DFT results

Formula; System; Method; Remark; Reaction energy (from the separated reactants to the adsorbed products) [eV]; Reaction energy (from the separated reactants to the separated products) [eV]
amorphous SiO2 with 4.1 OH per nm²; "reaction O-H* + MoCl5 → O-MoCl4* + HCl at a full inhibitor layer of ethanol (bound by EtOH + OH* → C2H5O* + H2O; 3.4 per nm²), 1.45 nm² cell"; rev-vdW-DF2//r²SCAN+rVV10; "not checked against measurements; one patch of a glass that a learned potential made; other bonds change too; the slab has a lower form"; 0.79; 0.17